| Compound | Space group | System | Functional | Nearest-neighbor distance of Mn at the dislocation core [angstrom] | Löwdin charge on Mn at the dislocation core [e] | Distance of the lowest-energy site from the dislocation core centre [angstrom] | Excess Voronoi cell volume at its preferred segregation site in the solute-free core [%] |
|---|---|---|---|---|---|---|---|
| Ta | Im-3m | Mn on Ta's site at the ⟨100⟩ edge dislocation, Burgers vector ⟨100⟩, line along ⟨011⟩, glide plane (011), one defect per 9.3 Å of line | DFT (PBEsol) | 2.48 | 0.33 | 1.3 | -9.6 |